| Crystal | Case | Functional | Remark | Harm. freq. [1/cm] |
|---|---|---|---|---|
| uncovered (0001) face of ruthenium | band of the antisymmetric W-F stretch of F bonded to Ru and W (the lower in wavenumber of 2 such; one mode per cell) at the reacting site before the step WF5* → WF4* + F* (earlier: WF6 dissociates at its bond to F), 1.0 nm² cell | r2SCAN+rVV10 | such values missed their lab check in r2SCAN+rVV10 | 411 |